Simulation summary

Calculations on a surface Si atom (bonded to 3 N, and to Cl of the adsorbate; 0.2 Å below the adsorbate-free surface's top heavy atom) beside reacted SiMe3Cl (split into C3H8Si (on N and Si), H (on N) and Cl (on Si)) on bare β-Si3N4(0001) (coverage 0.67 per nm²) with r2SCAN on r2SCAN+rVV10 geometries (remark: the surface is metastable, as it has a lower form; other products may be lower) yield a ground-state Bader charge of Si of 3.04 e and an atoms-in-molecules (AIM) charge on Si with the core vacancy present and its charge counted of 2.85 e.

With DFT-r2SCAN, we obtain for a nearest-neighbor V_N–O_N pair in sinoite (disilicon dinitride oxide) (charge -2, atom: Si with 2 O at 1.64 to 1.73 Å, 1 N at 1.93 Å and 2 Si at 2.29 to 2.36 Å, 1.6 Å from the defect) (remark: the vacancy's electrons may be shared out unevenly) a ground-state Bader charge of Si of 2.65 e and a change in Si Bader charge relative to the perfect crystal of -0.48 e.

With r2SCAN on r2SCAN+rVV10 geometries, we obtain for a Si atom (in C3H10NSi; bonded to N and 3 C) of reacted SiMe3(NHSiMe3) (split into C3H9Si (on Si) and C3H10NSi (on Si)) on bare Si(100) in the p(2×2) buckled-dimer reconstruction (coverage 0.85 per nm²) (remark: other products may be lower) a ground-state Bader charge of Si of 2.87 e, an atoms-in-molecules (AIM) charge on Si with the core vacancy present and its charge counted of 2.12 e and a core-hole-induced increase in the adsorbate's Bader electron count (overestimates CT) of 0.17.

With r2SCAN on r2SCAN+rVV10 geometries, we obtain for a surface Si atom (bonded to 4 O, and to N of the adsorbate; 1.4 Å below the adsorbate-free surface's top heavy atom) beside intact adsorbed HfCp(NMe2)3 on dehydrated amorphous SiO2 surface exposing strained silicon atoms and bearing 1.4 free OH groups per square nanometer (coverage 0.69 per nm²) (remark: one small patch, and a learned potential made the glass; the surface is metastable, as it has a lower form; partly dissociated, with a bond stretched by over 18%) a ground-state Bader charge of Si of 3.19 e and an atoms-in-molecules (AIM) charge on Si with the core vacancy present and its charge counted of 3.21 e.

Calculations on a surface Si atom (bonded to 2 Si and 4 Ti, and to Ga of the adsorbate; 0.1 Å below the adsorbate-free surface's top heavy atom) beside intact adsorbed GaMe3 on clean (001) face of TiSi2 in the C54 structure (coverage 0.64 per nm²) with r2SCAN on r2SCAN+rVV10 geometries (remark: the thin slab distorts; the surface is metastable, as it has a lower form; at best metastable, as a reacted form is lower) yield a ground-state Bader charge of Si of -0.67 e and an atoms-in-molecules (AIM) charge on Si with the core vacancy present and its charge counted of -1.22 e.

With r2SCAN on r2SCAN+rVV10 geometries, we obtain for a Si atom (in H9NSi3; bonded to 2 H and N, and to O of the surface) of reacted trisilylamine (rearranged) on bare (100) face of MgO (coverage 0.71 per nm²) (remark: other products may be lower) a ground-state Bader charge of Si of 2.88 e, an atoms-in-molecules (AIM) charge on Si with the core vacancy present and its charge counted of 2.47 e and a core-hole-induced increase in the adsorbate's Bader electron count (overestimates CT) of 0.30.

With DFT-r2SCAN, we obtain for Mo_Si in 4H-silicon carbide (P6_3mc, No. 186) (4H polytype, charge +2, on the Si site with 4 C at 1.89 to 1.90 Å, atom: Si with 4 C at 1.87 to 1.94 Å, 3.1 Å from the defect) a ground-state Bader charge of Si of 2.73 e and a change in Si Bader charge relative to the perfect crystal of -0.01 e.

Calculations on a surface Si atom (bonded to 3 Co and 3 Si, and to Cl of the adsorbate; level with the adsorbate-free surface's top heavy atom) beside intact adsorbed AlMe2Cl on (111)-oriented CoSi2 with a bare surface ending in the atomic planes Si, Co, Si (coverage 0.91 per nm²) with r2SCAN on r2SCAN+rVV10 geometries (remark: at best metastable, as a reacted form is lower) yield a ground-state Bader charge of Si of 0.87 e and an atoms-in-molecules (AIM) charge on Si with the core vacancy present and its charge counted of -0.06 e.

With DFT-r2SCAN, we obtain for Si migration by the vacancy mechanism in RuAl (Pm-3m) (on Al's site, paired with a vacancy of Al) (remark: a structure wasn't relaxed in its final electronic state) a QTAIM (Bader) net atomic charge of Si at the saddle point of 0.57 e, a Si magnetic moment at the saddle point of 0.0 μB, a saddle-point relaxation volume of -0.9 Å3, a closest Si-Ru contact in the saddle-point configuration of 2.50 Å and a closest Si-Al contact in the saddle-point configuration of 2.96 Å.

With DFT-r2SCAN, we obtain for a nearest-neighbor V_Si–Sn_Ge pair in zinc-blende SiGe (an ordered alloy, charge -2) (remark: leaves out electrons in basins with no nucleus) a net Bader charge of one silicon atom located 4.9 Å from the centre of the defect of 0.33 e.